{"compound": "SiHF2(a) → SiF2(a) + H(a) on the Rh(100) facet", "method": "harmonic transition-state theory on r2SCAN+rVV10//rev-vdW-DF2", "remark": "the same calculation in rev-vdW-DF2 missed its lab check on barriers; no saddle was found on the path", "200 °C forward rate constant, log10(k/s⁻¹)": 13.0, "300 °C forward rate constant, log10(k/s⁻¹)": 13.1, "400 °C forward rate constant, log10(k/s⁻¹)": 13.1, "log10(k_rev/s⁻¹) at 300 °C, per site at unit coverages": 2.7}
{"compound": "reaction Ti(C2H5)CpCl2* → TiCpCl2* + C2H5* on Al-terminated γ-TiAl(110)", "method": "harmonic transition-state theory on rev-vdW-DF2", "remark": "this method missed its lab check on barriers; the program warned about an electronic state", "200 °C forward rate constant, log10(k/s⁻¹)": 6.4, "300 °C forward rate constant, log10(k/s⁻¹)": 7.7, "400 °C forward rate constant, log10(k/s⁻¹)": 8.7, "log10(k_rev/s⁻¹) at 300 °C, per site at unit coverages": 2.2}
{"compound": "elementary step Al(CH3)3Cl* → Al(CH3)3* + Cl* on the Al/Cu-terminated η2-CuAl(001) surface, with cell axes ordered b < c < a", "method": "harmonic transition-state theory on optB88-vdW//rev-vdW-DF2", "remark": "the same calculation in rev-vdW-DF2 missed its lab check on barriers; the saddle has no imaginary mode on a rigid slab; an earlier saddle may be higher", "200 °C forward rate constant, log10(k/s⁻¹)": 9.5, "300 °C forward rate constant, log10(k/s⁻¹)": 9.9, "400 °C forward rate constant, log10(k/s⁻¹)": 10.1, "log10(k_rev/s⁻¹) at 300 °C, per site at unit coverages": 8.2}
{"compound": "reaction Mo((CH3)3CN)2(N(CH3)2)2* + H* → Mo((CH3)3CN)2(N(CH3)2)* + HN(CH3)2* on Si-terminated Mo3Si(110)", "method": "harmonic transition-state theory on rev-vdW-DF2", "remark": "this method missed its lab check on barriers; a lower path, on which other bonds change too, may exist", "log₁₀(k1/s⁻¹), forward step, per site with θ = 1 for each adsorbed reactant, T = 200 °C": 1.4, "log₁₀(k1/s⁻¹), forward step, per site with θ = 1 for each adsorbed reactant, T = 300 °C": 3.7, "log₁₀(k1/s⁻¹), forward step, per site with θ = 1 for each adsorbed reactant, T = 400 °C": 5.3}
{"compound": "the reaction Pt(CH3)2(CO)2* → Pt(CH2)(CH3)(CO)2* + H* on Si-terminated PtSi(011) (axes b < a < c) precovered with 5.7 Cl per nm²", "system": "1.58 nm² cell", "method": "harmonic transition-state theory on r2SCAN+rVV10//rev-vdW-DF2", "remark": "the same calculation in rev-vdW-DF2 missed its lab check on clean surfaces' barriers; the surface itself rearranges; may be too fast, as any rise to the separated fragments isn't counted", "200 °C forward rate constant, log10(k/s⁻¹)": -5.0, "300 °C forward rate constant, log10(k/s⁻¹)": -2.1, "400 °C forward rate constant, log10(k/s⁻¹)": -0.1, "log10 of the reactive uptake coefficient at 300 °C, excluding site blocking by the layer": -15.6}
{"compound": "surface reaction Ru(dmbd)(CO)3* -> Ru(CH3C(CH2)C(CH2)CH2)(CO)3* + H* over the (10-15) facet of Ru precovered with 5.9 CO per nm²", "system": "1.69 nm² cell, dmbd: 2,3-dimethylbutadiene", "method": "harmonic transition-state theory on rev-vdW-DF2", "remark": "this method missed its lab check on clean surfaces' barriers; may be too fast, as any rise to the separated fragments isn't counted", "200 °C forward rate constant, log10(k/s⁻¹)": 10.2, "300 °C forward rate constant, log10(k/s⁻¹)": 10.6, "400 °C forward rate constant, log10(k/s⁻¹)": 10.9}
{"compound": "reaction SiH3N(CH3)2* → N(CH3)2* + SiH3* on Si-terminated tetragonal WSi2(112) precovered with 14.5 Si per nm²", "system": "A = 1.24 nm²", "method": "harmonic transition-state theory on optB88-vdW//rev-vdW-DF2", "remark": "the same calculation in rev-vdW-DF2 missed its lab check on clean surfaces' barriers; the search may have missed a lower arrangement of the layer; may be too fast, as any rise to the separated fragments isn't counted", "200 °C forward rate constant, log10(k/s⁻¹)": 7.3, "300 °C forward rate constant, log10(k/s⁻¹)": 8.3, "400 °C forward rate constant, log10(k/s⁻¹)": 8.9, "base-10 logarithm of the reactive sticking coefficient at 300 °C": -0.3}
{"compound": "the reaction Ir(C2H4)(Cp)* → Ir(C2H4)* + (Cp)* on Ir(100)", "method": "harmonic transition-state theory on rev-vdW-DF2", "remark": "this method missed its lab check on barriers; an adsorbate's ring lies on the surface, and has nearly left its metal", "200 °C forward rate constant, log10(k/s⁻¹)": 5.8, "300 °C forward rate constant, log10(k/s⁻¹)": 7.0, "400 °C forward rate constant, log10(k/s⁻¹)": 7.9}